Simulation summary

oxygen interstitial near the heterointerface of an amorphous HfO2 film on amorphous In3GaZn2O8, amorphous HfO2 side of interface 2, depth 0.8 Å, bound to 3 Hf and 1 Zn in the 0 charge state, 3 Hf and 1 Zn in the -2 state by r²SCAN (remark: one site in one model; shallow levels aren't counted) -> stable charge with the Fermi level at the VBM of amorphous In3GaZn2O8 0.00 e, stable charge with the Fermi level at the CBM of amorphous In3GaZn2O8 -2 e